Computed values

Task: estimate the harmonic transition-state theory on RPBE//rev-vdW-DF2 result for the elementary step CH$_3$CH$_2$CH$_2$CH$_2$* → CH$_3$CH$_2$CH$_2$CH* + H* on the Al/Cu-terminated η2-CuAl(001) surface, with cell axes ordered b < c < a (remark: the barrier may be too low, as DFT didn't follow the whole path).
Answer: log10 of the forward rate constant in s⁻¹ (200 °C) -7.1, log10 of the forward rate constant in s⁻¹ (300 °C) -3.6, log10 of the forward rate constant in s⁻¹ (400 °C) -1.2 and log10 of the backward rate constant in s⁻¹ (300 °C, per site at unit coverages) 1.3

Task: estimate the r2SCAN meta-GGA result for a Ge vacancy near the interface of SiO2 on relaxed Si0.25Ge0.75(001) (9.0 Å into the Si0.25Ge0.75 from interface 2, at a site bonded to 3 Ge + 1 Si) (remark: one site in one model; a nearby site is lower; a lower state of another sort isn't counted; not converged with the cell's size; the same calculation in HSE06 missed its lab check).
Answer: transition level above valence band of Si0.25Ge0.75 (-1/-2) 0.18 eV

Task: estimate the G₀W₀@r2SCAN + r2SCAN relaxation energies result for a calcium atom occupying a boron lattice site in c-BP (remark: not converged with the cell's size; not checked against measurements).
Answer: transition level above valence band (+1/0) 1.02 eV and transition level above valence band (0/-1) 1.61 eV

Task: estimate the HSE06 hybrid DFT result for Cl on O's site in amorphous Ga-Zn oxide (Ga:Zn = 5:1) (at an O site originally bonded to Ga at 1.81 Å, Ga at 1.92 Å, Zn at 2.02 Å) (remark: a learned potential made the glass; not checked against measurements; one site in one model).
Answer: Fermi level, counted upwards from the conduction band minimum, at which the ion takes two electrons and parts into a neutral O vacancy and a distant ion (charge +1) -0.16 eV

Task: estimate the r2SCAN ΔSCF result for a Zn atom (neighbours O at 1.95, 1.96, 2.00 and 2.05 Å; nearest metal Zn at 3.04 Å) in amorphous gallium zinc oxide with an atomic Ga:Zn ratio of 1:1 (pristine, quenched model 5) (remark: not checked against measurements; a learned potential made the glass).
Answer: core-level Zn 2p binding-energy shift (relative to its element's mean in the defect-free film) -0.10 eV

Task: estimate the rev-vdW-DF2 on r2SCAN+rVV10 geometries result for one N2 molecule in MgAl$_2$O$_4$ with an amorphous structure (site of lowest insertion energy in one supercell, nearest atom of the unperturbed glass 2.23 Å from its center, tightest contact N–O 2.39 Å) (remark: not checked against measurements; a learned potential made the glass; bonds of the glass change).
Answer: solution energy (from the free gas, negative if bound) 2.01 eV

Q: What does binary-encounter-Bethe (BEB) theory on Hartree-Fock orbitals with an ωB97M-V threshold give for gaseous SbS2 (name: antimony disulfide) (remark: this method missed its lab check; its ionization threshold is unsure)?
A: The peak total electron-impact ionization cross section is 12.0 Å².

Q: What does LAK on r2SCAN geometries give for an O atom (bonded to 2 In, 1 Ga and 1 Zn; 3.94 Å from the defect) at an O vacancy (charge 0; the missing O was bonded to 3 In; nearest metals In at 1.9 Å, In at 1.9 Å, In at 2.3 Å, Zn at 3.5 Å and Zn at 3.5 Å) in amorphous 3:1:2 indium-gallium-zinc oxide (remark: such values missed their lab check; a learned potential made the glass; the sign means little, as η is near 1)?
A: The quadrupole coupling C_Q of ¹⁷O is 3.96 MHz.

Q: What does PBEsol on HSE06 geometries give for F on O's site next to Sc on Hf's site in HfZrO4 (Pc) (polar orthorhombic phase, Hf and Zr in alternate (001) planes, charge +1, spin 1/2, on the O site with 2 Hf and 1 Zr at a mean 2.11 Å, about C1 symmetry, nucleus: Sc with 6 O at 2.07 to 2.25 Å and 1 F at 2.15 Å, part of the defect, 2.25 Å from the atom with the most spin) (remark: a lower, rearranged state exists)?
A: The net spin on the atom (in its Voronoi cell) is -0.007 electrons.

Q: What does r2SCAN-D4/SMD//B3LYP-D4 give for the Si–Si cleavage step in silicon wet etching by aqueous HF$_2$⁻ with NH$_4$⁺ (cluster model SiH$_2$F-SiH$_3$) (3 extra explicit H2O, [preassociated etchant] = 1 M, associative alternative to the lowest-energy path found) (remark: this method missed its lab check)?
A: The Gibbs energy barrier at 25 °C (largest rise from the reactants or any minimum reached first) is 68.6 kJ/mol.

Task: estimate the r2SCAN ΔSCF on r2SCAN+rVV10 geometries result for a C atom (in C2H6Ga; bonded to 3 H and Ga; one of 2 alike) of reacted GaMe3 (split into C2H6Ga (on O) and CH3 (on Al)) on bare non-crystalline Al$_2$O$_3$ (at a coverage of 0.90/nm²) (remark: its lab check passed, but had no case like this; one small patch, and a learned potential made the glass; other products may be lower).
Answer: core-level C 1s binding energy (from the vacuum level of the adsorbate-free surface, calibrated to one measured line) 289.21 eV

Task: estimate the r2SCAN meta-GGA result for Si diffusion along the coincidence interface of Mo(110) with Ti-terminated TiN(111) (matched at 14:13 surface cells, rotated by 0.8°, TiN strained by 0.2% and -2.7%) (remark: this method missed its lab check; an idealized interface).
Answer: activation energy including any defect formation (along [-111]) 3.98 eV and activation energy including any defect formation (along [1-12]) 3.98 eV

Q: What does r2SCAN-D4/SMD//B3LYP-D4 give for water-induced splitting of the B(OH)$_2$-OSi(OH)$_3$ cluster (borosilicate glass model) at its B-O linkage in aqueous medium (associative route in pure H₂O, 6 explicit waters in addition to the reactants) (remark: this method missed its lab check)?
A: The Gibbs energy of the reactant complex relative to the separated reactants (25 °C) is -2.4 kJ/mol, the Gibbs energy of the first transition state relative to the separated reactants (B-O forms, 25 °C) is 28.9 kJ/mol, the Gibbs energy of the first intermediate relative to the separated reactants (adduct, 25 °C) is 19.2 kJ/mol, the Gibbs energy of the second intermediate relative to the separated reactants (adduct, 25 °C) is 17.4 kJ/mol, the Gibbs energy of the third transition state relative to the separated reactants (H transfer, 25 °C) is 28.4 kJ/mol and the Gibbs energy of the third intermediate relative to the separated reactants (adduct, 25 °C) is 30.3 kJ/mol.

Task: estimate the PBEsol on r2SCAN geometries result for a gallium atom occupying a tantalum lattice site in N5 Ta4 (I4/m) (remark: not checked against measurements).
Answer: solution energy (against bulk Ga and bulk Ta) 3.35 eV

Task: estimate the r2SCAN meta-GGA result for an O atom (bonded to 4 In; 2.91 Å from the defect) at interstitial H (charge -1; as a hydroxyl; nearest metals In at 2.5 Å, In at 2.6 Å, In at 2.7 Å, In at 2.8 Å and In at 2.9 Å) in glassy In$_2$O$_3$ (remark: not checked against measurements; a learned potential made the glass; it may ionize in a larger cell; metals trap two of the electrons, and in HSE06 such forms are almost never as stable as charge +1; includes a lasting rearrangement of the glass; without the cell's charged background, about 0.2 eV higher per unit of positive charge; with the core hole its sign may differ).
Answer: initial-state O 1s binding-energy shift (relative to its element's mean in the defect-free film) 0.26 eV and initial-state O 1s binding-energy shift (relative to the same atom without the defect) 0.12 eV

Task: estimate the r2SCAN-D4//ωB97X-D3(BJ) result for the gas-phase ligand-exchange reaction YCl$_3$ + SiH$_2$I$_2$ → YCl$_2$I + SiH$_2$ClI (remark: not checked against measurements).
Answer: reaction enthalpy at 298 K -4.8 kJ/mol